Calculated properties

Q: What does r²SCAN+U give for Nb6Ti2O11 (space group C2/m)?
A: The ΔE_f is -2.7 eV/atom.